First-principles data

With r²SCAN, we obtain for tetragonal YTi2Co3 (No. 123) a free-carrier plasma energy without interband screening of 3.57 eV, a smallest principal Drude plasma energy ħω_p of 2.33 eV, a lowest plasmon frequency of 14.40 eV, an opaque-surface solar absorptance α_sol of 47 %, a visible light transmission (VLT) through a 10 nm film of 19 % and a width of the hyperbolic frequency range of 0.00 eV.
With r²SCAN, we obtain for tetragonal Ir2PdAl3 (No. 123) a free-carrier plasma energy without interband screening of 5.32 eV, a smallest principal Drude plasma energy ħω_p of 4.80 eV, a lowest plasmon frequency of 20.56 eV, a plasmonic figure of merit −ε′/ε″ at 633 nm of 0.39, an opaque-surface solar absorptance α_sol of 43 % and a visible light transmission (VLT) through a 10 nm film of 39 %.